DFT results

SCAN predicts that lanthanum bismuthide in P4/mmm has a theoretical band gap of 0.00 eV. Experimentally, LaBi (NaCl type, Fm-3m) has a band gap of 0 eV (a metal, no gap).
PBEsol gives Ni5PbSi in P4/mmm (on the lattice of Ni5GeSi) a density of states within about 0.2 eV of the Fermi level of 0.209 states/eV per atom.